Simulation summary

Calculations on HCHO on Si(111) terminated by one H atom per surface Si atom (molecularly adsorbed at 0.87 per nm²) with r2SCAN+rVV10 yield a d$_{min}$(C_ads···H_surf), nonbonded of 2.58 Å, a largest change in C-O bond length on adsorption of 0.002 Å and a largest change in C-H bond length on adsorption of 0.001 Å.
Calculations on MeCHO adsorbed on diamond(100)-(2×1), with one H on each dimer atom (molecularly adsorbed at 0.99 per nm²) with r2SCAN+rVV10 yield a d$_{min}$(C_ads···H_surf), nonbonded of 2.64 Å, a largest change in C-O bond length on adsorption of 0.003 Å, a largest change in C-H bond length on adsorption of 0.002 Å and a largest-magnitude change in C-C bond length on adsorption (signed) of -0.001 Å.
Calculations on CO adsorbed on H-terminated 4H-SiC(0001), with one H on each top Si atom (molecularly adsorbed at 1.02 per nm²) with r2SCAN+rVV10 yield a d$_{min}$(C_ads···H_surf), nonbonded of 3.04 Å and a largest change in C-O bond length on adsorption of 0.000 Å.
Calculations on trimethyl(pyrrolidino)silane adsorbed on TiN(111), with a full layer of O in the places of the next N, and H on one O in three (molecularly adsorbed at 1.08 per nm²) with r2SCAN+rVV10 (remark: an idealized termination; at best metastable, as a reacted form is lower in r2SCAN+rVV10) yield a d$_{min}$(C_ads···H_surf), nonbonded of 2.21 Å and a largest change in Si-C bond length on adsorption of 0.013 Å.
Calculations on adsorbed CO on hydroxylated anatase-TiO$_{2}$(001), 4.7 terminal OH/nm² (molecularly adsorbed at 0.78 per nm²) with r2SCAN+rVV10 (remark: the real surface's reconstruction is left out) yield a d$_{min}$(C_ads···H_surf), nonbonded of 2.13 Å and a largest change in C-O bond length on adsorption of -0.003 Å.
With r2SCAN+rVV10, we obtain for (2,4-dimethylpentadienyl)(ethylcyclopentadienyl)ruthenium adsorbed on hydroxylated α-Al2O3(0001), with 15.3 bridging OH per nm² (molecularly adsorbed at 0.73 per nm²) a d$_{min}$(C_ads···H_surf), nonbonded of 2.34 Å, a largest change in Ru-C bond length on adsorption of -0.064 Å and a largest-magnitude change in C-C bond length on adsorption (signed) of -0.016 Å.
Calculations on 1,3-dimethylimidazol-2-ylidene adsorbed on β-Si3N4(0001) with 6.0 F and 6.0 NH per nm² (coverage 0.67 per nm², intact) with r2SCAN+rVV10 yield a d$_{min}$(C_ads···H_surf), nonbonded of 2.12 Å.
Calculations on CH3 adsorbed on α-cristobalite SiO2(101) with 4.9 single silanols per nm² (coverage 0.61 per nm², intact) with r2SCAN+rVV10 yield a d$_{min}$(C_ads···H_surf), nonbonded of 2.20 Å and a largest change in C-H bond length on adsorption of 0.003 Å.
Calculations on hexafluorobutadiene adsorbed on θ-TaN(0001), with a full layer of NH in the places of the next N (coverage 1.12 per nm², intact) with r2SCAN+rVV10 (remark: an idealized termination) yield a d$_{min}$(C_ads···H_surf), nonbonded of 2.62 Å.
Calculations on benzene adsorbed on Si0.5Ge0.5(100)-(2×1), with one H on each dimer atom (molecularly adsorbed at 0.82 per nm²) with r2SCAN+rVV10 (remark: one random arrangement of the alloy) yield a d$_{min}$(C_ads···H_surf), nonbonded of 2.79 Å.
Calculations on CO adsorbed on GaN(0001), with OH on three in four of the top Ga atoms and H2O on the rest (coverage 0.95 per nm², intact) with r2SCAN+rVV10 (remark: the slab has an unscreened polarization field; the surface is metastable, as it has a lower form; at best metastable, as a reacted form is lower in r2SCAN+rVV10) yield a d$_{min}$(C_ads···H_surf), nonbonded of 2.16 Å and a largest change in C-O bond length on adsorption of 0.000 Å.